Computed values

1. monoclinic Sc₃NiGa (space group #12): DFT-r2SCAN maximum local moment m_max 0.17 μ_B, saturation magnetisation μ_0M_s 0.09 T, magnitude of the spin polarisation P at the Fermi energy 5 %, energy gain of the FM state over the most stable alternative spin configuration 15 meV per magnetic atom
2. Si–NH–Si(O)(O) dimer functionalized with H₃C– (left) and –CH₃ (right) at +2% applied strain: Quantum ESPRESSO (PBE, equivalent core) shift of the oxygen 1s core level -0.26 eV, Si 2p XPS shift of the right-hand atom 3.13 eV
3. BaMg2Bi2 (space group P-3m1): DFT-HSE06 E_f -0.77 eV/atom
4. rhombohedral zirconium nitride fluoride (ZrNF) (space group #166): DFT-HSE06 calculated VBM–CBM gap 3.20 eV
5. trigonal RbHf₂N₃ (space group #164): r2SCAN+rVV10 E_f -1.63 eV/atom
6. monoclinic Li₂SeO₄·H₂O (space group #4): DFT-r2SCAN net magnetic moment μ 0.00 μ_B/atom
7. NaCu4S4 (space group P-3m1), (10-13) surface: DFT-PBE γ_surf 0.32 J m⁻²
8. trigonal TcPt₃B (space group #156): DFT-r2SCAN density ρ 17.13 g/cm^3, energy above the convex hull of competing phases 147 meV atom⁻¹, cohesive energy per atom 6.02 eV/atom, electronic DOS g(EF) 1.12 per eV per atom
9. orthorhombic LuSeF (space group #63): DFT-HSE06 calculated VBM–CBM gap 3.38 eV
10. Si: the Si(001) surface with 2 O and 4 H added, and 2 Si removed, structure 54592c: our DFT code (PBEsol) energy relative to the initial configuration -0.51 eV
11. Mn4Ni5Sb4 (space group P-4m2), (100) surface: RPBE RPBE ΔE_ads(*C) 2.09 eV, RPBE ΔE_ads(*O) -0.33 eV, RPBE adsorption energy of C relative to that of O 2.42 eV
12. cubic LiEuF₃ (space group #221): DFT-r2SCAN maximum local moment m_max 6.86 μ_B, saturation magnetisation μ_0M_s 1.46 T, energy gain of the FM state over the most stable alternative spin configuration 4 meV per magnetic atom
13. orthorhombic Cu₃TaTe₂Se₂ (space group #35): DFT-HSE06 calculated VBM–CBM gap 1.85 eV
14. monoclinic Ba₂Cu₂O₃ (space group #12): DFT-HSE06 calculated direct gap Eg^dir 3.63 eV
15. tetragonal LaPtCuSn₂ (space group #129): DFT-r2SCAN density ρ 9.51 g/cm^3, cohesive energy per atom 4.68 eV/atom, electronic DOS g(EF) 0.43 per eV per atom
16. 5% MoS₂-alloyed WS₂:Nb (N_Nb = 10^20.46 cm⁻³, T_growth = 900 °C, anion share = 0.85): VASP (PBEsol) log10 of the free hole concentration p in cm⁻³ 20.46, dopant chemical potential relative to saturation -0.263 eV
17. AcIr2B2 (space group P6222): DFT-PBE cell volume per atom 16.1 Å^3/atom
18. tetragonal cadmium sulfate (CdSO₄) (space group #121): DFT-r2SCAN calculated direct gap Eg^dir 4.81 eV
19. cubic Ni₇Ga₈ (space group #221): DFT-r2SCAN cell volume per atom 12.5 Å^3/atom
20. Ba in 30 nm of Al6Ga14In16N36: HSE06 configuration-coordinate curves e⁻ capture barrier 0.0665 eV
21. tetragonal NdRhSn₃ (space group #107): DFT-r2SCAN cell volume per atom 24.8 Å^3/atom
22. YCu2 (space group Imma), (011) surface: r2SCAN+rVV10 work function 3.10 eV
23. cubic SrAuPb (space group #216): DFT-r2SCAN E_f -0.61 eV/atom
24. Pt on H on GaP(110): our DFT code (LDA) ΦBn 1.45 eV, work of separation W_sep 2.93 J m⁻², Schottky barrier pinning factor (S) 0.22
25. Si2Se3F2 (space group Pmn21): r2SCAN+rVV10 density ρ 3.14 g/cm^3, energy above the convex hull of competing phases 92 meV atom⁻¹, cohesive energy per atom 4.23 eV/atom
26. tetragonal ZrIn₂ (space group #141): DFT-r2SCAN density ρ 8.02 g/cm^3, energy above the convex hull of competing phases -13 meV atom⁻¹, cohesive energy per atom 3.90 eV/atom, electronic DOS g(EF) 0.32 per eV per atom
27. H₃CO-Si(O)(O)-Si-OH dimer structure at ε = +0.5%: VASP (PBE, half hole) shift of the oxygen 1s core level 0.46 eV, Si 2p CLS (left atom) 2.60 eV, Si 2p XPS shift of the right-hand atom 1.03 eV
28. BaCu3Se3 (space group Cmcm): DFT-HSE06 calculated VBM–CBM gap 0.00 eV
29. (101̄0)-oriented hexagonal La₃CuGaS₇ surface (space group #173): DFT-r2SCAN VBM depth below vacuum 4.85 eV
30. Zr on nitride planes Al·Al·Al·Al·Al·Al·Al·Ga·Ga·Ga on GaN at +0.5% strain, In in channel plane 4: our DFT code (PBE) (remark: planes in order from the GaN) sheet carrier density 19.4 10¹²/cm², mean energy barrier height 1.49 eV, minimum nitride-plane buckling 0.57 Å, two-dimensional electron gas (2DEG) depth 7.89 Å, subband splitting energy 0.956 eV
31. (112̄0)-oriented hexagonal yttrium disilicide surface: DFT-PBE γ_surf 0.61 J m⁻²
32. F|Ge2|Br at +3% strain with 12.5×10¹² electrons per cm²: DFT-r2SCAN electric-field-induced change in Eg -12 meV